crystal; space group; system; theory; maximum dynamically screened moment of a d shell in the paramagnetic state [μ_B]; maximum instantaneous local moment of a d shell [μ_B]; ratio of the quasiparticle effective mass to the band mass
AuCo2Sn2; Pmma, orthorhombic; same cell size and shape as CuCo2Sn2; PBEsol+DMFT; 0.244; 1.365; 1.432